DFT results

Crystal	Symmetry	Method	ΔH$_{mix}$ relative to CdTe (F$\bar{4}$3m) and HgTe (F$\bar{4}$3m) [meV atom⁻¹]
CdHgTe2	P-4m2	PBEsol+D3(BJ)	4.156
CdHg3Te4	P-43m	PBEsol+D3(BJ)	2.976